With ωB97M-V//ωB97X-D3(BJ), we obtain for the gas-phase dissociative ionization e⁻ + LaCl3(PMe3) → LaCl2(PMe3) + Cl⁺ + 2 e⁻ (remark: not checked against measurements) a minimum energy thermochemically required for the reaction at 0 K of 18.69 eV.
Calculations on NH₂OH binding to [Cr(NH₂OH)(H₂O)₅]³⁺ in water (giving [Cr(NH₂OH)₂(H₂O)₄]³⁺ + H₂O) (ligand, in any protonation state: hydroxylamine) with PBE0-D3(BJ)/SMD//B3LYP-D4 with no outer waters (remark: the same calculation in ωB97M-V/SMD missed its lab check; the method's mean absolute error on like measurements is 10.0 log units) yield a log10 of the stability constant at 25 °C of 7.8.